compound  space group  method  result
cubic Sc12Ni6Ga  Im-3, No. 204  DFT (r2SCAN)  quadrupole coupling size (Ni) 28.1 MHz; highest NQR line (Ni) 15.4 MHz; field gradient Vzz (Ga) 0.00 ×10²¹ V/m²
GdRuO3  Pnma  DFT (r2SCAN)  quadrupole coupling size (Ru) 133 MHz; highest NQR line (Ru) 37.1 MHz
hexagonal BaZnIn  P-6m2, No. 187  DFT (r2SCAN)  quadrupole coupling size (Zn) 33.4 MHz; highest NQR line (Zn) 10.0 MHz; field gradient Vzz (In) 15.5 ×10²¹ V/m²; field gradient's asymmetry (In) 0.00; quadrupole coupling size (In) 289 MHz; highest NQR line (In) 48.1 MHz
orthorhombic NaInNpS4  Imma, No. 74  r²SCAN+rVV10  quadrupole coupling size (In) 118 MHz; highest NQR line (In) 19.3 MHz
trigonal PdPt3In2Te6  P-3m1, No. 164  r²SCAN+rVV10  quadrupole coupling size (In) 57.5 MHz; highest NQR line (In) 9.58 MHz; field gradient Vzz (Te) 9.97 ×10²¹ V/m²; field gradient's asymmetry (Te) 0.52
orthorhombic Sc3GaS2  Immm, No. 71  DFT (r2SCAN)  quadrupole coupling size (S) 0.768 MHz; highest NQR line (S) 0.423 MHz
tetragonal Rb2Ca2BiP  P4mm, No. 99  r²SCAN+rVV10  quadrupole coupling size (Bi) 188 MHz; highest NQR line (Bi) 31.3 MHz; field gradient Vzz (P) 0.88 ×10²¹ V/m²; field gradient's asymmetry (P) 0.00
tetragonal CrAl  P4/nmm, No. 129  DFT (r2SCAN)  quadrupole coupling size (Al) 1.98 MHz; highest NQR line (Al) 0.594 MHz
orthorhombic CaMgAl  Imma, No. 74  DFT (r2SCAN)  quadrupole coupling size (Mg) 0.999 MHz; highest NQR line (Mg) 0.266 MHz; field gradient Vzz (Al) 1.11 ×10²¹ V/m²; field gradient's asymmetry (Al) 0.06; quadrupole coupling size (Al) 3.94 MHz; highest NQR line (Al) 1.18 MHz
monoclinic MgNiP2O7  C2, No. 5  r²SCAN+U  quadrupole coupling size (Ni) 14.0 MHz; highest NQR line (Ni) 7.02 MHz; field gradient Vzz (P) 6.64 ×10²¹ V/m²; field gradient's asymmetry (P) 0.02
tetragonal CaLaIn2  I4/mmm, No. 139  DFT (r2SCAN)  quadrupole coupling size (La) 20.5 MHz; highest NQR line (La) 4.39 MHz; field gradient Vzz (In) -8.65 ×10²¹ V/m²; field gradient's asymmetry (In) 0.66; quadrupole coupling size (In) 161 MHz; highest NQR line (In) 25.9 MHz
tetragonal LaInGe2  P4/mmm, No. 123  DFT (r2SCAN)  quadrupole coupling size (In) 144 MHz; highest NQR line (In) 23.9 MHz; field gradient Vzz (Ge) 13.5 ×10²¹ V/m²; field gradient's asymmetry (Ge) 0.34; quadrupole coupling size (Ge) 63.8 MHz; highest NQR line (Ge) 10.5 MHz
monoclinic TiTaSe4  P2/m, No. 10  r²SCAN+rVV10  quadrupole coupling size (Ta) 1169 MHz; highest NQR line (Ta) 249 MHz
orthorhombic TiCu2Ga3  Cmmm, No. 65  DFT (r2SCAN)  quadrupole coupling size (Cu) 9.21 MHz; highest NQR line (Cu) 4.61 MHz
tetragonal K2GeI2Cl2  I4/mmm, No. 139  r²SCAN+rVV10  quadrupole coupling size (Ge) 19.7 MHz; highest NQR line (Ge) 3.29 MHz; field gradient Vzz (I) 22.4 ×10²¹ V/m²; field gradient's asymmetry (I) 0.00; quadrupole coupling size (I) 372 MHz; highest NQR line (I) 112 MHz
LiGeTaO5  C2/c  DFT (r2SCAN)  quadrupole coupling size (Ge) 13.1 MHz; highest NQR line (Ge) 2.12 MHz; field gradient Vzz (Ta) -14.0 ×10²¹ V/m²; field gradient's asymmetry (Ta) 0.37; quadrupole coupling size (Ta) 1072 MHz; highest NQR line (Ta) 226 MHz